First-principles data

At the DFT-HSE06 level, an aluminum–nitrogen defect pair (Al_B–N_B) in hexagonal BN (at the measured lattice, charge +1, spin 1/2, about C1 symmetry, nucleus: N with 1 N at 1.34 Å, 1 B at 1.46 Å and 1 Al at 1.80 Å, 1.34 Å from the atom with the most spin) shows a ¹⁴N A-tensor eigenvalue of smallest magnitude of -3.74 MHz, a ¹⁴N principal hyperfine coupling constant (middle by magnitude) of -4.39 MHz, a ¹⁴N hyperfine A-tensor eigenvalue with the largest absolute value of 20.5 MHz and a core contribution to A_iso(¹⁴N) of -7.06 MHz. At the DFT-HSE06 level, Y on Al's site next to a vacancy of N in wurtzite AlN (P63mc) (charge 0, spin 1/2, about Cs symmetry, nucleus: N with 3 Al at 1.86 to 1.87 Å and 1 Y at 2.26 Å, 2.26 Å from the atom with the most spin) shows a ¹⁴N A-tensor eigenvalue of smallest magnitude of -1.21 MHz, a ¹⁴N principal hyperfine coupling constant (middle by magnitude) of 1.39 MHz, a ¹⁴N hyperfine A-tensor eigenvalue with the largest absolute value of -1.39 MHz and a core contribution to A_iso(¹⁴N) of -0.46 MHz. According to DFT-HSE06, an indium–lithium defect pair (In_Ga–Li_Ga) in wurtzite GaN (P6₃mc, #186) (charge -1, spin 1/2, about Cs symmetry, nucleus: N with 2 Ga at 1.88 Å, 1 Li at 1.95 Å and 1 In at 2.08 Å, 3.24 Å from the atom with the most spin) has a ¹⁴N A-tensor eigenvalue of smallest magnitude of 2.53 MHz, a ¹⁴N principal hyperfine coupling constant (middle by magnitude) of 2.54 MHz, a ¹⁴N hyperfine A-tensor eigenvalue with the largest absolute value of 9.75 MHz and a core contribution to A_iso(¹⁴N) of -2.30 MHz. At the DFT-HSE06 level, Al on Si's site next to B on Si's site in Si2N2O (Cmc21) (charge 0, spin 1, about C1 symmetry, nucleus: N with 1 B at 1.66 Å and 2 Si at 1.81 to 1.82 Å, 2.64 Å from the atom with the most spin) shows a ¹⁴N A-tensor eigenvalue of smallest magnitude of -2.51 MHz, a ¹⁴N principal hyperfine coupling constant (middle by magnitude) of -3.22 MHz, a ¹⁴N hyperfine A-tensor eigenvalue with the largest absolute value of 54.2 MHz and a core contribution to A_iso(¹⁴N) of -19.2 MHz.